DFT results

Formula & System & Theory & Remark & C_Q (e²qQ/h) of ¹⁷O [MHz] \\
\hline
non-crystalline In–Ga–Zn oxide with [In]:[Ga]:[Zn] = 1:2:1 & O atom (bonded to 1 In and 2 Ga; 2.70 Å from the defect) at an O vacancy holding two H (charge +2; as one H on metal and a hydroxyl; the missing O was bonded to 2 Ga and 1 Zn; nearest metals Ga at 1.6 Å, Zn at 2.7 Å, Ga at 2.8 Å, Ga at 2.8 Å and Ga at 3.1 Å) & HSE06 on r2SCAN geometries & such values missed their lab check; a learned potential made the glass & 5.62 \\